Calculations on ZnSiO3 (space group R32) (+3% uniaxial strain along [11-20]) with PBEsol yield a mean ε$_{trans}$ of -0.966 %. Calculations on trigonal C$_3$HfTaW (space group P3m1) with PBE yield a mean atomic volume of 11.2 Å³/atom.